DFT results

| Compound | Case | Functional | Remark | Result |
|---|---|---|---|---|
| transition state of the gas-phase ligand exchange Rh(hfac)(CO)2 + AlCl3 → RhCl(CO)2 + Al(hfac)Cl2 | singlet path, step 1 of 2; hfac: hexafluoroacetylacetonate | ωB97X-D3(BJ) | - | imaginary frequency magnitude 57 cm^-1; overall charge on the first reactant's atoms by Hirshfeld (stockholder) partitioning 0.27 e |
| tetragonal strontium titanate | substitutional cadmium on the titanium site, net magnetization 1 μB (q = +1), 0 μB (q = 0), metastable geometry for q = 0 | HSE06 + one-dimensional multiphonon theory | depends on the cell's size; may include a distortion of the host itself; from an extrapolated curve; such values missed their lab check badly, and real capture can be far faster | σ_p (direct multiphonon, 300 K, q = 0) 3.4e-17 cm²; σ_p (direct multiphonon, 150 K, q = 0) 6e-18 cm²; σ_p (direct multiphonon, 450 K, q = 0) 8.1e-17 cm²; hole capture coefficient C_p at room temperature by direct multiphonon capture, initial charge state 0 2.2e-10 cm³/s; thermal activation energy of σ_p near 300 K, hole capture by the defect in charge state 0 0.06 eV |
| a-InGaZnO (In:Ga:Zn = 1:1:2) | O atom (bonded to 2 In and 2 Zn; 3.05 Å from the defect) at an O vacancy holding one H (charge -1; as H on metal; the missing O was bonded to 1 In, 1 Ga and 2 Zn; nearest metals In at 1.7 Å, Zn at 2.1 Å, Zn at 2.2 Å, Ga at 2.6 Å and Ga at 3.5 Å) | r²SCAN | not checked against measurements; a learned potential made the glass; metals trap two of the electrons, and in HSE06 such forms are almost never as stable as charge +1; without the cell's charged background, about 0.2 eV higher per unit of positive charge; with the core hole its sign may differ | initial-state ΔBE(O 1s) vs. the O mean in the defect-free film 0.17 eV; initial-state contribution to the O 1s binding energy shift, referenced to the same atom with no defect present -0.28 eV |
| β-Si3N4(0001) surface terminated with 6.0 F and 6.0 NH per nm² | ligand transfer F* + SOCl2 → Cl* + SOFCl, which hands Cl to a top Si atom (originally bonded to 3 N and 1 F), 1.50 nm^2 surface supercell | RPBE//r2SCAN+rVV10 | r2SCAN+rVV10 missed its lab check on barriers; a lower path may exist | barrier height measured from the adsorbed state 3.03 eV; transition state energy with respect to the separated reactants 3.26 eV; reverse reaction barrier with the products still adsorbed 2.27 eV; largest cumulative energy rise from any state to a later one on the reaction and desorption pathway 3.26 eV |